First-principles data

DFT-PBE predicts that Pd on Pd(100), at 450 K and 0.02 ML/s has a terrace migration energy Em of 0.730 eV.

VASP (PBE) gives Cu deposited on Pd(100) at 330 K and 0.3 ML/s a terrace migration energy Em of 0.666 eV, an activation energy for step descent of 0.515 eV, a common logarithm of the number of islands per square centimeter of 13.26, an exposed seed fraction at a nominal coverage of 1 ML of 6.85 % and an atoms incorporated in the seed via site exchange of 0.0 %.

DFT-PBE gives the Au film grown at 280 K and 0.001 ML/s on the Pd(100) substrate strained by +2% a terrace migration energy Em of 0.633 eV and an activation energy for step descent of 0.529 eV.

VASP (PBE) gives Cu on Cu(100), at 400 K and 4 ML/s a terrace migration energy Em of 0.547 eV, a common logarithm of the number of islands per square centimeter of 12.70, an exposed seed fraction at a nominal coverage of 1 ML of 27.6 % and an atoms incorporated in the seed via site exchange of 0.0 %.

DFT-PBE predicts that the Ag epilayer grown at 0.5 monolayers/s on a (100)-oriented Ag substrate at 300 K has a terrace migration energy Em of 0.434 eV and an activation energy for step descent of 0.500 eV.

DFT-PBE predicts that the Rh epilayer grown at 30 monolayers/s on a (100)-oriented Rh substrate at 750 K has a terrace migration energy Em of 0.912 eV and an activation energy for step descent of 1.21 eV.

DFT-PBE predicts that Pd deposited on Rh(100) at 363 K and 0.001 ML/s has a terrace migration energy Em of 0.725 eV.